Calculations on Nb2Mo2CN2 (space group Imm2) with SevenNet-0 (machine-learned potential) yield an incompressibility of 276 GPa.
With HSE, we obtain for LaNiO6I (space group P312) an incompressibility of 135 GPa.
Calculations on TiMnCoPt (space group Pmmm) with MACE-MPA-0 (machine-learned potential) yield an incompressibility of 180 GPa.
With r²SCAN, we obtain for CoRu5Sn6 (space group C2/m) an incompressibility of 145 GPa.
Calculations on 1T-palladium diselenide (space group P-3m1) with optPBE-vdW yield an incompressibility of 54 GPa.
Calculations on MnCoC2 (space group Amm2) (at 6 GPa) with r²SCAN yield an incompressibility of 287 GPa.
With PET-OMAD-S (machine-learned potential), we obtain for Ca3Al2In4 (space group C2/m) an incompressibility of 44 GPa.
With r²SCAN, we obtain for Pb3Te2Br2 (space group C2/m) an incompressibility of 15 GPa.
Calculations on Fe2Ir5Si (space group Pbam) with r²SCAN (remark: not the ground state) yield an incompressibility of 286 GPa.
Calculations on PdAuCu3 (space group C2/c) with GGA-PBEsol yield an incompressibility of 178 GPa.
Calculations on CdHg2S3 (space group Cc) with SevenNet-0 (machine-learned potential) yield an incompressibility of 47 GPa.
Calculations on Sr3Mg4Y (space group P4/mmm) with r²SCAN yield an incompressibility of 25 GPa.